Simulation summary

crystal & system & theory & remark & Ge 2p CLS vs. mean BE inside the Ge [eV] & Ge 2p binding-energy shift in the initial-state approximation, referenced to the mean line inside the germanium [eV] & core-hole screening contribution to the Ge 2p shift with respect to the average line inside the elemental germanium [eV] \\
\hline
GeO2/Ge(001) & Ge atom (bonded to 1 O at 1.80 Å and 3 Ge at 2.42 to 2.44 Å; 1.7 Å into the Ge from the interface) in a stack & PBEsol ΔSCF on HSE06 geometries & atoms' shifts narrowly missed their lab check; one small model of the interface & 0.41 & 0.07 & 0.34 \\